{"compound": "CuHgTeBr", "space_group": "Pmma", "system": "interstitial H", "method": "the study of a defect (r²SCAN, against HSE06's band edges)", "defect's formation energy in mid-gap, under the growth that favours it [eV]": 1.51}
{"compound": "DyAuS2", "space_group": "R-3m", "system": "P on S's site", "method": "the study of a defect (r²SCAN, against HSE06's band edges, with one trapped carrier's self-interaction removed)", "defect's formation energy in mid-gap, under the growth that favours it [eV]": 2.39}
{"compound": "Li2Mg2Hg3Al2S9", "space_group": "Cm", "system": "P on S's site", "method": "the study of a defect (r²SCAN+rVV10, against HSE06's band edges, with one trapped carrier's self-interaction removed)", "defect's formation energy in mid-gap, under the growth that favours it [eV]": 1.16}
{"compound": "Cd3 S1 Se2", "space_group": "Cc, No. 9", "system": "point defect Na_{Cd}", "method": "the study of a defect (r²SCAN+rVV10, against HSE06's band edges, with one trapped carrier's self-interaction removed)", "defect's formation energy in mid-gap, under the growth that favours it [eV]": 0.68}